First-principles data

Formula, Symmetry, Case, Theory, Remark, Result
hexagonal ZrFe6Ge6 (10-11), P6/mmm, 3.8 Å film, PET-OMat-S (machine-learned potential), not the ground state, surface energy 1.26 J/m2
rhombohedral Sn4SbP2 (10-11), R-3m, 3.5 Å film, optB88-vdW, -, density of states within about 0.2 eV of the Fermi level 0.490 states/eV per atom
monoclinic Ag2Al2Se3Te, C2, -, DFT-PBEsol, doubtful, static dielectric constant 10.0
tetragonal Ni2ZnAl2, P4/mbm, -, SG4, -, density of states within about 0.4 eV of the Fermi level 0.257 states/eV per atom
rhombohedral GaAlSb2, R3m, "neutral interstitial copper atom (Cu_i), 32-atom cell", DFT-HSE06, -, calculated widest gap near the Fermi level 0.572 eV; calculated gap between filled and empty levels 0.000 eV
orthorhombic CsUAuTe3 (110), Cmcm, 12.5 Å film, DFT-PBEsol, -, mean distance to the nearest neighbour 2.919 Å; distance between the film's outermost nuclei 11.36 Å; shortest distance between two atoms 2.642 Å
trigonal CsYCdBr6, P312, -, DFT-r2SCAN, -, calculated smallest direct gap 3.975 eV
tetragonal HfZrNb2Si2 (100), I4mm, 3.8 Å film, r²SCAN+SOC, -, density of states within about 0.2 eV of the Fermi level 1.296 states/eV per atom
tetragonal CsRbAu2S4, P4/m, -, DFT-PBEsol, -, calculated band gap 0.99 eV
orthorhombic Cu2GeSSe2 (100), Cmc2_1, 11.5 Å film, HSEsol+SOC, doubtful: it includes the strain energy of another functional's geometry, surface energy 0.20 J/m2
In3AlGa2N5As, Cm, -, DFT-PBEsol, -, density of states within about 0.4 eV of the Fermi level 0.085 states/eV per atom; energy of mixing from In3Ga3N5As and In3Al3N5As in the Cm structure -4.722 meV/atom
orthorhombic MgInVO4, Imma, "lead on the indium site (Pb_In), 1 in 4", DFT-PBEsol, -, substitution energy 1.79 eV